First-principles data

CaSe$_4$Y$_3$ (space group I4/mmm) by r2SCAN → mean Bader charge on calcium atoms 1.41 e, mean Bader charge on yttrium atoms 1.71 e, mean Bader charge on selenium atoms -1.64 e